Crystal & Space group & Case & Theory & Remark & Result \\
\hline
rhombohedral ScAl4AgSe8 & R3m & - & HSE06 & - & highest zone-centre vibration of the computed cell 378.4 cm⁻¹; energy of mixing from Sc5AgSe8 and Al5AgSe8 in the F-43m structure 14.03 meV/atom \\
monoclinic Pb7Se2Te5 & C2/m & - & HSE06 & - & calculated band gap 0.96 eV \\
tetragonal Rb2KTeH & P4/mmm & - & PBEsol & - & elastic constant C13 7.55 GPa; elastic constant C33 32.52 GPa; elastic constant C44 11.46 GPa; Poisson's ratio (Hill average) 0.207; longitudinal speed of sound in a polycrystal 2.973 km/s; transverse speed of sound in a polycrystal 1.807 km/s \\
tetragonal BeInAlS4 & I-4 & - & PBEsol & - & bulk modulus 51 GPa \\
tetragonal Ti4Zn & I4/mmm & +1.2% (100) biaxial strain & MACE-MPA-0 (machine-learned potential) & - & volume 16.9 Å³ per atom \\
rhombohedral SrCd2As2O8 & R-3 & - & PBEsol & - & bulk modulus 90 GPa \\
rhombohedral KSc2NbO6 & R3 & lattice fixed to that of KLu2NbO6 & PBEsol & - & calculated smallest direct gap 3.503 eV \\
BaCaCd2Ag2 & P-3m1 & - & WC & doubtful: it includes the strain energy of another functional's geometry & formation energy -0.31 eV per atom \\
monoclinic SrZnSeO5 & C2/c & - & PBEsol & - & volume 12.2 Å³ per atom \\
Ba2RuBO6 & Fm-3m & - & r2SCAN & not the ground state & largest spin moment on one atom 1.613 μB \\
monoclinic CoSnSi & P2_1/m & - & AM05 & - & formation energy -0.30 eV per atom \\
tetragonal TaPt8 & I4/mmm & under uniaxial strain of +0.8% in the [100] direction & EAM (force field) & - & lowest optical phonon at the zone centre (negative if imaginary) 74.29 cm⁻¹ \\